Calculated properties

NiGeO3 (R-3); r2SCAN+U; crystal density: 6.18 g/cc; decomposition energy (negative if stable): 25 meV atom⁻¹